Simulation summary

According to PBEsol, LiGdAg₂ (P4/mmm) (remark: doubtful: the cell and its end members may not have kept one structure) has a mixing energy relative to GdAg and LiAg in the Pm3̄m structure of 109.4 meV per atom. At the LAK level, Li₃GdAg₄ (Im3̄m) (remark: doubtful: the cell and its end members may not have kept one structure) shows a mixing energy relative to GdAg and LiAg in the Pm3̄m structure of 113.9 meV per atom.